Simulation summary

PBEsol predicts that Y3PdMg2 (P4/mmm, tetragonal) has a V/N of 24.3 Å^3/atom. MACE-MPA-0 (machine-learned potential) gives Ta3NiGe2Si2 (Pmm2, orthorhombic) (remark: doubtful: it relaxed to a cell whose proportions differ from the given one's by over 8%) a V/N of 15.4 Å^3/atom. PBEsol predicts that Ca2RuAsO6 (C2/m, monoclinic) has a V/N of 11.0 Å^3/atom. r2SCAN predicts that Ga7PAs2Sb4 (R3m) has a V/N of 25.9 Å^3/atom. optPBE-vdW predicts that K3AsP2 (C2/c) has a V/N of 33.5 Å^3/atom. PBEsol gives Ga4Al3PAs6 (R3m, rhombohedral) a V/N of 22.4 Å^3/atom. PET-MAD-S 1.6 (machine-learned potential) predicts that RbYO2 (P6_3/mmc, hexagonal) (at 10 GPa) has a V/N of 15.5 Å^3/atom. MACE-MPA-0 (machine-learned potential) gives Fe6PtPdNi2 (P4mm) (-1.5% biaxial strain in the (001) plane) a V/N of 12.6 Å^3/atom. r2SCAN predicts that TiCrPd4 (C2/m, monoclinic) (remark: not the ground state; doubtful) has a V/N of 14.9 Å^3/atom. r2SCAN gives YZrSbO6 (P312) a V/N of 13.3 Å^3/atom. WC predicts that K2PdF3Cl (Amm2, orthorhombic) has a V/N of 19.7 Å^3/atom. HSE06 predicts that TaCu6Al5 (Cmmm) (+0.8% biaxial strain in the (001) plane) has a V/N of 13.8 Å^3/atom. r2SCAN gives ordered In0.6Al0.4Sb (C2/m, monoclinic) a V/N of 26.3 Å^3/atom. r2SCAN predicts that WTiO4 (I4_1md, tetragonal) (+1.6% biaxial strain in the (001) plane) has a V/N of 11.1 Å^3/atom. LDA+U gives HoNiBi (F-43m) (remark: doubtful: the cells may be in different spin or electronic states, so their differences needn't come from the stated change) a V/N of 21.8 Å^3/atom. HSE06 gives Zr5Zn2C3 (R-3m, rhombohedral) a V/N of 16.4 Å^3/atom.